Computed values

* TlCuTe in No. 62: r2SCAN+rVV10 lowest optical phonon frequency 24 1/cm, highest Γ-point phonon frequency including LO–TO splitting 146 1/cm
* Pb2TeSe in R-3m: r2SCAN+rVV10 lowest optical phonon frequency 37 1/cm, highest Γ-point phonon frequency including LO–TO splitting 139 1/cm
* Pb(N3)Br in Pnma: r2SCAN+rVV10 lowest optical phonon frequency 29 1/cm, highest Γ-point phonon frequency including LO–TO splitting 2191 1/cm, total width of the hyperbolic bands 218 1/cm, lowest IR-active phonon frequency 40 1/cm
* Tl2BeCl4 in Pnma: r2SCAN+rVV10 lowest optical phonon frequency 21 1/cm, highest Γ-point phonon frequency including LO–TO splitting 584 1/cm, total width of the hyperbolic bands 115 1/cm, lowest IR-active phonon frequency 23 1/cm
* Be2Os(CN)6 in Immm: r2SCAN+rVV10 lowest optical phonon frequency 53 1/cm, highest Γ-point phonon frequency including LO–TO splitting 2270 1/cm, total width of the hyperbolic bands 428 1/cm, lowest IR-active phonon frequency 197 1/cm
* actinium(III) oxide in No. 164: r2SCAN+rVV10 lowest optical phonon frequency 81 1/cm, highest Γ-point phonon frequency including LO–TO splitting 526 1/cm, total width of the hyperbolic bands 142 1/cm, lowest IR-active phonon frequency 187 1/cm
* Ti2O3(C4O4) in No. 65: r2SCAN+rVV10 lowest optical phonon frequency 95 1/cm, highest Γ-point phonon frequency including LO–TO splitting 1816 1/cm, total width of the hyperbolic bands 683 1/cm, lowest IR-active phonon frequency 95 1/cm
* 2H-molybdenum diselenide: r2SCAN+rVV10 lowest optical phonon frequency 25 1/cm, highest Γ-point phonon frequency including LO–TO splitting 355 1/cm
* Cs2HfCl4F2 in No. 12: r2SCAN+rVV10 lowest optical phonon frequency 42 1/cm, highest Γ-point phonon frequency including LO–TO splitting 545 1/cm
* NiH in Fm-3m: DFT-r2SCAN lowest optical phonon frequency 543 1/cm, maximum zone-center phonon frequency without the nonanalytic correction 543 1/cm, vibrational frequency of H with all other atoms fixed 538 1/cm
* BiBeF5 in P1: r2SCAN+rVV10 lowest optical phonon frequency 84 1/cm, highest Γ-point phonon frequency including LO–TO splitting 936 1/cm, total width of the hyperbolic bands 495 1/cm, lowest IR-active phonon frequency 108 1/cm
* RbTlSb2Te4 in No. 166: r2SCAN+rVV10 lowest optical phonon frequency 18 1/cm, highest Γ-point phonon frequency including LO–TO splitting 166 1/cm
* Li2SrNi2P2 in No. 166: DFT-r2SCAN lowest optical phonon frequency 90 1/cm, maximum zone-center phonon frequency without the nonanalytic correction 422 1/cm, RMS phonon frequency 268 1/cm
* NbO2(CNO) in No. 5: r2SCAN+rVV10 lowest optical phonon frequency -22 1/cm, highest Γ-point phonon frequency including LO–TO splitting 2294 1/cm
* brannerite-type zinc metavanadate: r2SCAN+rVV10 lowest optical phonon frequency 78 1/cm, highest Γ-point phonon frequency including LO–TO splitting 975 1/cm, total width of the hyperbolic bands 672 1/cm
* Ba2IrTaO6 in No. 225: r2SCAN+rVV10 lowest optical phonon frequency 126 1/cm, highest Γ-point phonon frequency including LO–TO splitting 819 1/cm
* Tl2SrI4 in No. 139: r2SCAN+rVV10 lowest optical phonon frequency 28 1/cm, maximum phonon frequency ω_max 124 1/cm
* CsYHgSe3 in No. 63: r2SCAN+rVV10 lowest optical phonon frequency 34 1/cm, highest Γ-point phonon frequency including LO–TO splitting 216 1/cm, total width of the hyperbolic bands 96 1/cm, lowest IR-active phonon frequency 44 1/cm
* LiZrNSe in No. 59: r2SCAN+rVV10 lowest optical phonon frequency 81 1/cm, highest Γ-point phonon frequency including LO–TO splitting 689 1/cm, total width of the hyperbolic bands 461 1/cm
* sodium hexafluorobismuthate in No. 148: r2SCAN+rVV10 lowest optical phonon frequency 99 1/cm, highest Γ-point phonon frequency including LO–TO splitting 603 1/cm, total width of the hyperbolic bands 93 1/cm, lowest IR-active phonon frequency 122 1/cm
* Ba2ZrTiS6 in P21/c: r2SCAN+rVV10 lowest optical phonon frequency -45 1/cm, highest Γ-point phonon frequency including LO–TO splitting 428 1/cm
* K2HgO2 in No. 139: r2SCAN+rVV10 lowest optical phonon frequency 78 1/cm, highest Γ-point phonon frequency including LO–TO splitting 702 1/cm, ν(K) for oscillation in unison with its own images 141 1/cm
* HgTi(BO3)2 in No. 148: r2SCAN+D4 lowest optical phonon frequency 114 1/cm, highest Γ-point phonon frequency including LO–TO splitting 1372 1/cm, total width of the hyperbolic bands 401 1/cm, lowest IR-active phonon frequency 114 1/cm
* Ti2O3(C2O4) in No. 12: r2SCAN+D4 lowest optical phonon frequency 146 1/cm, highest Γ-point phonon frequency including LO–TO splitting 1801 1/cm, total width of the hyperbolic bands 750 1/cm, lowest IR-active phonon frequency 146 1/cm